Computed values

formula	symmetry	method	remark	result
BaTiMnP2O	Pmmm	r2SCAN	doubtful: two programs disagree under PBEsol	cell length b 4.100 Å
PtNO2F6	Cmmm	r2SCAN+D3(BJ)	-	cell length b 6.885 Å; c-axis lattice parameter 5.547 Å; volumetric mass density 4.636 g/cm^3; mean nearest-neighbour (NN) spacing 1.660 Å; shortest F–neighbor distance in the first coordination shell 1.884 Å; longest center-to-vertex distance in the F coordination polyhedron 1.902 Å